SrIn<sub>4</sub>As<sub>2</sub> (C2/m, No. 12), on the lattice of BaIn4As2 by N12 => density of states within about 0.2 eV of the Fermi energy 0.426 states/eV per atom
Pt<sub>2</sub>Pb<sub>5</sub> (R-3m, No. 166), on the lattice of Pt2Sn5 by r²SCAN+rVV10 => density of states within about 0.2 eV of the Fermi energy 0.397 states/eV per atom
NiWSb2 (P63/mmc) by WC => density of states within about 0.2 eV of the Fermi energy 0.434 states/eV per atom
TaGeW<sub>2</sub>Si<sub>2</sub> (Amm2, No. 38), at 5 GPa by HSEsol => density of states within about 0.2 eV of the Fermi energy 0.439 states/eV per atom
Mn<sub>3</sub>Co<sub>4</sub>Ga (P4/mmm, No. 123) by GGA-PBEsol => density of states within about 0.2 eV of the Fermi energy 0.628 states/eV per atom, spin polarization around the Fermi energy 92.92 %, maximum local spin moment 2.832 Bohr magnetons, magnetocrystalline anisotropy energy (positive for an easy axis) -0.007 meV per atom, MAE density (easy axis if positive) -0.104 MJ/m³, local orbital moment on the most magnetic species 0.015 Bohr magnetons
zinc tin diarsenide (ZnSnAs<sub>2</sub>) (Cm, No. 8) by PBEsol+D3(BJ) => density of states within about 0.2 eV of the Fermi energy 0.077 states/eV per atom
Cr<sub>4</sub>CN (I-4m2, No. 119) by r²SCAN => density of states within about 0.2 eV of the Fermi energy 0.875 states/eV per atom
Ta<sub>5</sub>Al (Cmmm, No. 65), +2.25% uniaxial strain along [010] by r²SCAN => density of states within about 0.2 eV of the Fermi energy 0.948 states/eV per atom, strain energy per atom 4.755 meV per atom, axial stress under uniaxial loading (tensile positive) 3.978 GPa